Calculated properties

MnPt4 (0001) surface (space group No. 166) by RPBE -> hydrogen adsorption energy calculated with the RPBE functional -0.29 eV
Pt2AgAu3 (space group No. 38) by r²SCAN -> calculated band gap 0.0 eV
SrScGaGeO6 (space group No. 14) by r²SCAN -> formation energy -2.8 eV per atom
CoV3N4 (10-13) surface (space group No. 194) by r²SCAN -> specific surface energy 2.7 J/m2
CaAg5Al7 (011) surface (space group No. 44) by r²SCAN -> specific surface energy 1.1 J/m2
CaHf4CN4 (0001) surface (space group No. 166) by r²SCAN -> adsorption energy of the undissociated NH3 molecule with the r²SCAN meta-GGA -1.01 eV
Y5Ge4Se14 (space group No. 12) by r²SCAN -> formation energy -1.2 eV per atom
HfSn2O4 (space group P42/mbc) by a learned potential, on slabs that it relaxed and DFT didn't -> Wulff-averaged surface energy from slabs optimized by a machine learning interatomic potential without DFT relaxation 0.55 J/m2, fractional contribution of the dominant facet family to the Wulff surface area, using MLFF-relaxed rather than DFT-relaxed slabs 47 %, Wulff shape flatness (MLIP-relaxed slabs, no DFT relaxation) 1, Wulff shape elongation (MLIP-relaxed slabs, no DFT relaxation) 2.8, equilibrium morphology sphericity (slabs optimised by ML potential, not by DFT) 0.84
In3GeO6 (space group No. 36) by r²SCAN -> V/N 13 Å^3/atom
Ba2CuWO6 (space group No. 139), neutral O monovacancy (V_O) by r²SCAN -> net magnetic moment of the vacancy supercell relative to the pristine supercell 0.79 Bohr magnetons
Rb3Al11O18 (space group C2/m) by HSE -> calculated band gap 4.9 eV
Y3NiAl3Si2 (space group No. 189) by r²SCAN -> net magnetic moment μ 0.0 μB/atom
TaPt2 (013) surface (space group No. 62) by r²SCAN -> E_vac − EF 4.6 eV
CaSm2NiO6 (space group P21/c) by r²SCAN -> formation energy -2.8 eV per atom
BaGeP2 (space group No. 92) by r²SCAN -> calculated density 4.32 g/cm^3, energy above the lowest-energy combination of other phases 24 meV atom⁻¹, cohesive energy per atom 3.92 eV per atom
MnCo2Si2 (02-21) surface (space group No. 164) by r²SCAN -> E_vac − EF 4.4 eV
LiZn2AlTe4 (space group I-42m) by r²SCAN -> calculated density 4.80 g/cm^3, energy above the lowest-energy combination of other phases 8 meV atom⁻¹, cohesive energy per atom 2.85 eV per atom
TaMnIr2 (space group P4/mmm) by r²SCAN -> transport spin polarization (negative if minority spins dominate) 0.00 %, smallest principal value of the plasma frequency tensor 5.07 eV, largest principal value of the plasma frequency tensor 5.34 eV, ρλ product 9.6 10⁻¹⁶ Ω m², resistivity times electron mean free path along the axis where the product is smallest 9.6 10⁻¹⁶ Ω m², (ρλ)_max (worst axis) 9.6 10⁻¹⁶ Ω m²
Cs5AsSe4 (space group No. 4) by HSE06+D3 -> net magnetic moment μ 0.0 μB/atom
W3S7Br4 (space group No. 11) by HSE06+D3 -> calculated band gap 2.5 eV
CaSnSe2 (space group No. 141) by HSE -> calculated smallest direct gap 0.53 eV, bandgap calculated with spin–orbit coupling (SOC) 0.39 eV
Cs2HgSnS4 (space group No. 15) by r2SCAN+rVV10 -> calculated band gap 1.7 eV
Mg11Cd6InSe6S12 (space group No. 1) by r²SCAN -> K0 52 GPa
CaSn2Ru(SO4)6 (space group R3) by r2SCANh -> net magnetic moment μ 0.0 μB/atom